Computed values

With DFT (LDA), we obtain for rhombohedral Co2Ni3Si10 (space group R-3m) (uniaxial [0001] strain of +0.5%) a computed band-gap energy of 0.00 eV.

Calculations on B2 AuCd with DFT-PBE yield a computed band-gap energy of 0.00 eV.

Calculations on tetragonal bismuth oxyselenide (space group I4/mmm) (biaxial ε_∥ = +3.6%, (110) plane) with vdW-DF-cx yield a computed band-gap energy of 0.37 eV.

With HSE06@PBE, we obtain for W4SSe7 (space group P3m1) a computed band-gap energy of 1.15 eV.